Calculated properties

kyanite (Al2SiO5), O vacancy defect, lattice site 2i, frac. coords [0.44, 0.72, 0.94] | r2SCAN with HSE06 band edges (remark: further charges may be stable) | no. of unpaired electrons for defect charge +2: 0.00 | no. of unpaired electrons for defect charge +1: 1 | no. of unpaired electrons for defect charge 0: 0.00
cubic perovskite BaZrO3, interstitial Ba (Ba_i) diffusion, ion charge: 2, path: the easiest | r2SCAN on a learned potential's paths | diffusion barrier: 0.87 eV
tysonite-type BiF3, (10-11) slab, F termination above a half layer of F, a half layer of F and Bi, from the bulk band edges | r2SCAN | electron affinity: 2.62 eV
L21 Cu2MnAl, dilute Sn solute | r2SCAN (remark: it replaces Al; with a chemical potential of -0.54 eV for the replaced atom) | solution energy relative to the elemental solute: 0.43 eV